Simulation summary

formula & case & method & remark & result \\
\hline
bare W(110) & reaction MoCl5 → MoCl4* + Cl* at a full inhibitor layer of 1-hexene (bound by BuCHCH2 → C6H11* + ½ H2; 3.4 per nm²), less one molecule per cell,, 1.48 nm² cell & r2SCAN+rVV10 & an unconfirmed saddle; the inhibitors move aside, over an unknown barrier & reacting Mo–Cl bond distance at the saddle point 3.58 Å; reacting Mo–W bond distance at the saddle point 3.01 Å; reacting Cl–W bond distance at the saddle point 2.90 Å \\
bare TiN(100) & reaction MoO2Cl2 → MoO2Cl* + Cl* at a full inhibitor layer of hexamethyldisilazane (bound by SiMe3(NHSiMe3) → Si2C6H18N* + ½ H2; 1.7 per nm²), less one molecule per cell,, 1.78 nm² cell & r2SCAN+rVV10 & its electronic state is in doubt & reacting Mo–Cl bond distance at the saddle point 3.74 Å; reacting Cl–Ti bond distance at the saddle point 2.77 Å \\
clean Pt(111) surface & reaction MoCl5 → MoCl4* + Cl* at a full inhibitor layer of bis(dimethylamino)dimethylsilane (bound by SiMe2(NMe2)2 → SiC6H17N2* + ½ H2; 1.2 per nm²), less one molecule per cell,, 1.67 nm² surface unit cell & r2SCAN+rVV10 & - & reacting Mo–Cl bond distance at the saddle point 3.48 Å; reacting Cl–Pt bond distance at the saddle point 2.32 Å \\